{"formula": "loss of one H⁺ and 2 H2O from [In(C2HO4)(H2O)6]²⁺ to give [In(C2O4)(H2O)4]⁺ in aqueous solution", "case": "ligand, in any protonation state: oxalate", "xc": "ωB97M-V/SMD//B3LYP-D4 with 12 explicit outer waters plus a DLPNO-CCSD(T) correction found without them", "remark": "the same calculation in ωB97M-V/SMD missed its lab check; the method's mean absolute error on like measurements is 1.9 log units", "pKa at 25 °C": -7.3}
{"formula": "[SnF(H2O)3]⁺(aq) = [SnF(OH)(H2O)2](aq) + H⁺(aq)", "xc": "r2SCAN-D4/SMD//B3LYP-D4 with 12 explicit outer waters", "remark": "the same calculation in ωB97M-V/SMD missed its lab check; the method's mean absolute error on like measurements is 2.6 log units", "pKa at 25 °C": 4.0}
{"formula": "[Al(OH)2(H2O)3]⁺(aq) = [Al(OH)3(H2O)2](aq) + H⁺(aq)", "xc": "LC-ωPBE-D3(BJ)/SMD//B3LYP-D4 with no outer waters and a literature proton hydration energy", "remark": "the same calculation in ωB97M-V/SMD missed its lab check; the method's mean absolute error on like measurements is 4.1 log units", "pKa at 25 °C": 3.2}
{"formula": "[Cd(C2H3N3)(H2O)5]2+ = [Cd(C2H2N3)(H2O)5]+ + H+ (aqueous)", "case": "ligand, in any protonation state: 1,2,4-triazole", "xc": "LC-ωPBE-D3(BJ)/SMD//B3LYP-D4 with no outer waters and a literature proton hydration energy", "remark": "the same calculation in ωB97M-V/SMD missed its lab check; the method's mean absolute error on like measurements is 4.1 log units", "pKa at 25 °C": 9.3}
{"formula": "loss of H⁺ from the C4H8NO4⁺ cation to give neutral C4H7NO4 in water", "case": "ligand, in any protonation state: L-aspartate", "xc": "DLPNO-CCSD(T)/CBS//B3LYP-D4 plus ωB97M-V/SMD solvation with no outer waters and a literature proton hydration energy", "remark": "the same calculation in ωB97M-V/SMD missed its lab check; the method's mean absolute error on like measurements is 3.2 log units", "pKa at 25 °C": 1.2}
{"formula": "[Sb(OH)4(H2O)2]⁺(aq) = [Sb(OH)5(H2O)](aq) + H⁺(aq)", "xc": "DLPNO-CCSD(T)/CBS//B3LYP-D4 plus ωB97M-V/SMD solvation with no outer waters and a literature proton hydration energy", "remark": "the same calculation in ωB97M-V/SMD missed its lab check; the method's mean absolute error on like measurements is 4.4 log units", "pKa at 25 °C": -5.1}
{"formula": "[Mo(OH)3(H2O)3]⁺(aq) = [Mo(OH)4(H2O)2](aq) + H⁺(aq)", "xc": "ωB97M-V/SMD//B3LYP-D4 with no outer waters and a literature proton hydration energy", "remark": "this method missed its lab check; the method's mean absolute error on like measurements is 4.1 log units", "pKa at 25 °C": 1.8, "standard Gibbs energy of reaction at 25 °C [kJ/mol]": 10.2}
{"formula": "ionization equilibrium [Ge(H3SiO4)(OH)4]⁻ ⇌ H⁺ + [Ge(H2SiO4)(OH)4]²⁻ in water", "case": "ligand, in any protonation state: silicate", "xc": "ωB97M-V/SMD//B3LYP-D4 with 12 explicit outer waters plus a DLPNO-CCSD(T) correction found without them", "remark": "the same calculation in ωB97M-V/SMD missed its lab check; the method's mean absolute error on like measurements is 1.9 log units", "pKa at 25 °C": 11.1}
{"formula": "ionization equilibrium [MoO2F3(H2O)]⁻ ⇌ H⁺ + [MoO2F3(OH)]²⁻ in water", "xc": "DLPNO-CCSD(T)/CBS//B3LYP-D4 plus ωB97M-V/SMD solvation with no outer waters and a literature proton hydration energy", "remark": "the same calculation in ωB97M-V/SMD missed its lab check; the method's mean absolute error on like measurements is 4.4 log units", "pKa at 25 °C": 12.2}
{"formula": "[Ir(OH)(H2O)5]2+ = [Ir(OH)2(H2O)4]+ + H+ (aqueous)", "xc": "LC-ωPBE-D3(BJ)/SMD//B3LYP-D4 with no outer waters and a literature proton hydration energy", "remark": "the same calculation in ωB97M-V/SMD missed its lab check; the method's mean absolute error on like measurements is 4.1 log units", "pKa at 25 °C": 3.4}
{"formula": "deprotonation of [Al(OH)3(H2O)2] in water to give [Al(OH)4]⁻, H2O and H⁺", "xc": "PBE0-D3(BJ)/SMD//B3LYP-D4 with no outer waters and a literature proton hydration energy", "remark": "the same calculation in ωB97M-V/SMD missed its lab check; the method's mean absolute error on like measurements is 4.1 log units", "pKa at 25 °C": 2.7}
{"formula": "aqueous equilibrium HF ⇌ F⁻ + H⁺", "xc": "DLPNO-CCSD(T)/CBS//B3LYP-D4 plus ωB97M-V/SMD solvation with no outer waters and a literature proton hydration energy", "remark": "the same calculation in ωB97M-V/SMD missed its lab check; the method's mean absolute error on like measurements is 3.2 log units", "pKa at 25 °C": 15.0}